Computed values

## BuSH adsorbed on amorphous SiO2 with 4.1 Si-CH3 per nm², coverage 0.69 per nm², intact
r²SCAN+rVV10 results
remark: one small patch, and a learned potential made the glass
min. nonbonded d(S···H), S in adsorbate, H in surface: 2.84 Å